DFT results

Calculations on Ti3Nb3Al2 (space group Pmmm, #47) with DFT-r2SCAN yield a magnetization M of 0.01 μB per atom. Calculations on Sc4Pd2Ga (space group R-3m) with DFT-r2SCAN yield a theoretical energy gap of 0.00 eV.